{"formula": "monoclinic HfO2", "sg": "P21/c", "case": "B on Hf's site, charge -1, atom: Hf with 7 O at 2.00 to 2.30 Å and 1 B at 2.55 Å, 2.6 Å from the defect", "xc": "HSE06 ΔSCF on r2SCAN geometries", "remark": "such values missed their lab check, which had only other elements; the frozen core may make Hf's shifts 10 to 20% too large", "core-level Hf 4f binding-energy shift (relative to the perfect crystal) [eV]": 0.08}
{"formula": "amorphous HfO2 on amorphous SiO2", "case": "Hf atom (bonded to 6 O at 1.94 to 2.27 Å; 3.5 Å from the defect's centre; 1.2 Å into the amorphous HfO2 from the interface) at interstitial H (charge +1; 4.6 Å into the amorphous HfO2 from the interface) in a stack", "xc": "PBEsol ΔSCF on HSE06 geometries", "remark": "atoms' shifts narrowly missed their lab check; one small model of the interface; the frozen core made Hf's shifts 21% too large in test molecules", "core-level Hf 4f binding-energy shift (relative to the mean line inside the amorphous HfO2 without the defect) [eV]": 0.50, "initial-state part of the Hf 4f shift (relative to the mean line inside the amorphous HfO2 without the defect) [eV]": 0.34, "final-state (screening) part of the Hf 4f shift (relative to the mean line inside the amorphous HfO2 without the defect) [eV]": 0.16}
{"formula": "non-crystalline HfO2 layer over a non-crystalline In2O3 underlayer", "case": "Hf atom (bonded to 6 O at 1.94 to 2.49 Å; 3.0 Å from the defect's centre; 0.6 Å into the amorphous HfO2 from the interface) at an O vacancy with added 2 H (charge +4; 2.1 Å into the amorphous In2O3 from the interface) in a stack", "xc": "HSE06 ΔSCF", "remark": "atoms' shifts narrowly missed their lab check; one small model of the interface; the passivant doesn't stay bonded at the defect; the frozen core made Hf's shifts 21% too large in test molecules", "core-level Hf 4f binding-energy shift (relative to the same atom without the defect) [eV]": 1.04}
{"formula": "non-crystalline HfO2 layer over a non-crystalline Al2O3 underlayer", "case": "Hf atom (bonded to 6 O at 1.98 to 2.65 Å and 1 Al at 2.90 Å; 1.8 Å from the defect's centre; 0.3 Å into the amorphous HfO2 from the interface) at an O vacancy (charge 0; 0.5 Å into the amorphous Al2O3 from the interface) in a stack", "xc": "HSE06 ΔSCF", "remark": "atoms' shifts narrowly missed their lab check; one small model of the interface; the frozen core made Hf's shifts 21% too large in test molecules", "core-level Hf 4f binding-energy shift (relative to the mean line inside the amorphous HfO2 without the defect) [eV]": 0.00}
{"formula": "non-crystalline La2O3 layer over a non-crystalline HfO2 underlayer", "case": "Hf atom (bonded to 6 O at 2.02 to 2.35 Å; 5.0 Å into the amorphous HfO2 from the interface) in a stack", "xc": "PBEsol ΔSCF on HSE06 geometries", "remark": "atoms' shifts narrowly missed their lab check; one small model of the interface; the frozen core made Hf's shifts 21% too large in test molecules", "core-level Hf 4f binding-energy shift (relative to the mean line inside the amorphous HfO2) [eV]": -0.25, "initial-state part of the Hf 4f shift (relative to the mean line inside the amorphous HfO2) [eV]": -0.30, "final-state (screening) part of the Hf 4f shift (relative to the mean line inside the amorphous HfO2) [eV]": 0.05}
{"formula": "ordered Hf0.5Zr0.5O2", "sg": "Pc, #7", "case": "complex of C incorporated on the O sublattice and C incorporated on the O sublattice, polar orthorhombic phase, Hf and Zr in alternate (001) planes, charge +2, on the O site with 2 Hf at 2.04 to 2.13 Å and 1 Zr at 2.17 Å and the O site with 2 Hf at 2.04 to 2.14 Å and 1 Zr at 2.17 Å, atom: Hf with 5 O at 1.96 to 2.16 Å and 2 C at 2.29 to 2.31 Å, 2.3 Å from the defect", "xc": "HSE06 ΔSCF on r2SCAN geometries", "remark": "such values missed their lab check, which had only other elements; the frozen core may make Hf's shifts 10 to 20% too large", "core-level Hf 4f binding-energy shift (relative to the perfect crystal) [eV]": 0.19}
{"formula": "InGaZnO4", "sg": "P2/m", "case": "Hf on In's site next to a vacancy of Ga, Ga and Zn ordered in rows, charge -2, on the In site with 6 O at 2.15 to 2.21 Å, atom: Hf with 7 O at 1.97 to 2.41 Å, part of the defect", "xc": "PBEsol ΔSCF on r2SCAN geometries", "remark": "such values missed their lab check, which had only other elements; the frozen core may make Hf's shifts 10 to 20% too large", "core-level Hf 4f binding-energy shift (relative to Hf on Ga's site at charge +1) [eV]": -0.78}
{"formula": "orthorhombic Hf0.5Zr0.5O2(100) on amorphous SiO2", "case": "Hf atom (bonded to 7 O at 2.06 to 2.26 Å; 3.7 Å into the orthorhombic Hf0.5Zr0.5O2 from the interface) in a stack", "xc": "HSE06 ΔSCF", "remark": "atoms' shifts narrowly missed their lab check; one small model of the interface; the alloy is an ordered stand-in; the frozen core made Hf's shifts 21% too large in test molecules", "core-level Hf 4f binding-energy shift (relative to the mean line inside the orthorhombic Hf0.5Zr0.5O2) [eV]": -0.01}